## Y2MgPd3 [No. 123]
DFT (r2SCAN) results
volume: 20 Å³ per atom

## Ni3Sb [Pmmn]
DFT (r2SCAN) results
density: 9.87 g/cm³
energy above competing phases: 34 meV/atom
cohesive energy: 4.20 eV/atom
states at Fermi level: 0.70 per eV per atom